DFT results

At the GGA-PBEsol level, Ce2Br5 [P2_1/m, No. 11] shows a shortest distance between two atoms of 2.950 Å.
At the HSE level, the magnesium cyanamide (110) surface [I-42d, No. 122] (9.5 Å thick layer) shows a shortest distance between two atoms of 1.187 Å.